First-principles data

We ran r2SCANh on orthorhombic NaBi$_{3}$O$_{4}$Br$_{2}$ (#38) and found that its formation energy is -1.41 eV/atom.